DFT results

| Formula | Symmetry | Functional | Energy separation ΔE to the next valence band [eV] |
|---|---|---|---|
| ordered Cd0.5Zn0.5O | Pna21 | r2SCAN meta-GGA | 0.00 |
| Cs3LaSm2Te6 | C2/m | r²SCAN+rVV10 | 0.00 |